formula & symmetry & case & theory & energy position of the topmost occupied 4f state from r²SCAN+U [eV] & lowest-lying empty 4f level position calculated with r2SCAN + Hubbard U [eV] \\
\hline
ytterbium ferrite & R3c & U: 5, valence: 3 & r2SCAN+U, with Yb³⁺ and U = 5 eV & -3.9 & 2.0 \\
CeHSe & I41md & U: 5, valence: 3 & r2SCAN+U, with Ce³⁺ and U = 5 eV & -1.4 & 4.4 \\